r2SCAN-D4//ωB97X-D3(BJ) predicts that the gas-phase dissociative electron attachment e⁻ + BH2(NEtMe) → BH2⁻ + NEtMe (remark: not checked against measurements; a ground state's spin is unsure) has a thermochemical threshold at 0 K of 4.79 eV.
B2GP-PLYP-D3(BJ)//ωB97X-D3(BJ) gives Cl atom elimination from RuHCl upon gas-phase electron capture to leave the RuH⁻ anion (remark: not checked against measurements; a ground state's spin is unsure) a thermochemical threshold at 0 K of 2.93 eV.
LC-ωPBE-D3(BJ)/SMD//B3LYP-D4 with no outer waters and a literature proton hydration energy gives the acid dissociation [Hf(OH)<sub>2</sub>(H<sub>2</sub>O)<sub>6</sub>]²⁺ ⇌ [Hf(OH)<sub>3</sub>(H<sub>2</sub>O)<sub>4</sub>]⁺ + H<sub>2</sub>O + H⁺ in water (remark: the same calculation in ωB97M-V/SMD missed its lab check; the method's mean absolute error on like measurements is 4.1 log units) a dissociation constant (pKa, 25 °C) of 0.1.
RPBE ΔSCF on r2SCAN+rVV10 geometries predicts that an S atom (in OS; bonded to O, and to 2 Ru of the surface) of reacted SOCl2 (split into OS (on Ru) and 2 × Cl (on Ru)) on (2×2)-O_hcp/Ru(0001) at θ_O = 0.25 (θ = 0.99 nm⁻²) (remark: other products may be lower) has a BE(S 2p3/2) relative to the Fermi edge with single-line experimental calibration of 162.94 eV.
r2SCAN+rVV10//rev-vdW-DF2 gives HCO(ads) → CO(ads) + H(ads) on CoAl(110) with mixed Al/Co termination (remark: the same calculation in rev-vdW-DF2 missed its lab check; the saddle is mainly another motion than the bond's breaking; the slab's lower magnetic state isn't used) an activation energy (E<sub>a</sub>) relative to the adsorbed reactant state of 0.78 eV.
RPBE//r2SCAN+rVV10 predicts that the reaction O-H* + MgCp2 → O-Mg(C5H5)* + CpH (first ligand exchange) on hydroxylated MgO(111) with 13.1 bridging OH groups nm⁻² (periodic surface cell, 0.91 nm²) (remark: not checked against measurements) has an adsorption energy before reaction (negative if bound) of 0.24 eV, an E(separated products) − E(separated reactants) of -0.39 eV, an energy change from separated reactants to products still adsorbed on the surface of -0.12 eV and a ΔE<sub>des</sub> of the gaseous product of -0.27 eV.
binary-encounter-Bethe (BEB) theory on Hartree-Fock orbitals with an ωB97M-V threshold predicts that gaseous ZrH3(SH) (name: trihydrido(sulfanyl)zirconium) (remark: not checked against measurements; Hartree-Fock's electronic state may differ from DFT's) has a Maxwellian EII rate coefficient at kT_e = 2 eV of 2.8e-16 m³/s, a Maxwellian EII rate coefficient at kT_e = 3 eV of 2.5e-15 m³/s, a Maxwellian EII rate coefficient at kT_e = 5 eV of 1.6e-14 m³/s and a Maxwellian EII rate coefficient at kT_e = 10 eV of 7.9e-14 m³/s.
r2SCAN+rVV10 gives a gain peak (mostly the antisymmetric C-H stretch of CH3 bonded to C) in the infrared difference spectrum (after less before, reacting groups only, field normal to the surface, 20 cm-1 line width) of the step N-H* + Hf(NEtMe)4 → N-Hf(NEtMe)3* + HNEtMe on β-Si3N4(0001) with 6.0 NH2 and 6.0 NH per nm² (1.5 nm² cell) (remark: not checked against measurements; the product may have lower forms) a height-matched single-line IR intensity gained per simulation cell of 29 km/mol.
optB88-vdW//rev-vdW-DF2 gives the (001) surface plane of rhodium silicide (RhSi) [Pnma, orthorhombic] (outer planes as cut: Rh/Rh/Si/Si at depths of 0.0/0.6/1.5/2.3 Å, axes: 5.6 × 3.1 × 6.4 Å) (remark: not checked against measurements) an electron work function of 4.67 eV.
RPBE on rescaled rev-vdW-DF2 geometries predicts that substitutional Ti at a top-layer Si site of Co/Si-terminated CoSi<sub>2</sub>(110) (remark: the same calculation in rev-vdW-DF2 missed its lab check on pure metals) has a substitution energy of Ti for Si relative to bulk Ti and bulk Si of 0.04 eV and a segregation energy E<sub>seg</sub> with respect to the same type of site at a depth of 3.8 Å (negative if this site is favoured) of 0.31 eV.
ωB97M-V/SMD//B3LYP-D4 with 12 explicit outer waters plus a DLPNO-CCSD(T) correction found without them gives the aqueous half-reaction [Pd(OH)2(H2O)4]²⁺ + 2 H⁺ + 2 e⁻ ⇌ [Pd(H2O)4]²⁺ + 2 H2O (remark: the method's mean absolute error on like measurements is 0.09 V; a structure keeps a stray imaginary mode) a standard reduction potential vs. SHE of 1.58 V.
hybrid DFT (HSE06) gives Mg<sub>Si</sub>-B<sub>Si</sub> in quartz (silicon dioxide) [P3<sub>2</sub>21, trigonal] (charge -2, spin 1/2, about C1 symmetry, nucleus: O with 1 B at 1.45 Å and 1 Si at 1.59 Å, 2.3 Å from the atom with the most spin) an isotropic hyperfine parameter a for ¹⁷O of -17.6 MHz, a uniaxial hyperfine constant b of the oxygen-17 nucleus (A∥ = a + 2b) of -10.1 MHz, a ¹⁷O quadrupole coupling constant of -5.81 MHz, a quadrupole asymmetry parameter of 0.05, a Voronoi atomic spin population ρ of 0.054 electrons and a l = 0 projected spin population in the atom's PAW sphere of 0.003 electrons.
scalar-relativistic r2SCAN gives a pair of neutral B and Mo atoms in vacuum (lowest of the calculated electronic states) an E<sub>HOMO</sub> at R = 0.125 Å of -4.67 eV, an E<sub>HOMO</sub> at R = 0.15 Å of -4.78 eV, an E<sub>HOMO</sub> at R = 0.2 Å of -4.91 eV, an E<sub>HOMO</sub> at R = 0.25 Å of -4.46 eV, an E<sub>HOMO</sub> at R = 0.3 Å of -4.45 eV and an E<sub>HOMO</sub> at R = 0.35 Å of -4.32 eV.
DFT (r2SCAN) predicts that a Ga atom (bonded to 4 O; 3.30 Å from the defect) at interstitial H (charge -1; as a hydroxyl; nearest metals Ga at 2.3 Å, Zn at 2.5 Å, Zn at 2.8 Å, Zn at 2.9 Å and Zn at 3.0 Å) in amorphous oxide of Ga and Zn in the atomic ratio 1:1 (remark: not checked against measurements; a learned potential made the glass; metals trap two of the electrons, and in HSE06 such forms are almost never as stable as charge +1; includes a lasting rearrangement of the glass; without the cell's charged background, about 0.2 eV higher per unit of positive charge; with the core hole its sign may differ) has a Ga 1s binding energy shift without final-state effects, relative to the Ga average in the defect-free film of 0.05 eV and a Ga 1s BE shift (initial state only, same atom, defective minus pristine) of 0.16 eV.
DD-r2SCAN predicts that interstitial C in β-Ga2O3 [C2/m] (net spin 1 μB at charge +3 and 0 μB at charge +2, in a metastable form at charge +2) (remark: one charge is never the lowest (negative U); a lower electronic state was found; the host also self-traps holes; such values missed their lab check) has a vertical emission energy for recombination of a valence band hole with the defect in charge state +2 of 0.70 eV and an E<sub>opt</sub> (vertical), hole photoionization to the valence band from charge +3 of 5.30 eV.
r2SCAN+rVV10 gives the band of the scissor of SiH2 bonded to C and Ge (one mode per cell) at the reacting site after the step SiH3CH3(g) → SiH2CH3* + H* (at the two atoms of one dimer (bare Ge and bare Ge)) on otherwise H-covered Si(001)-2×1 (2.4 nm² cell) (remark: the product may have lower forms) a harmonic vibrational frequency of 938 cm-1 and a harmonic frequency with H replaced by D of 688 cm-1.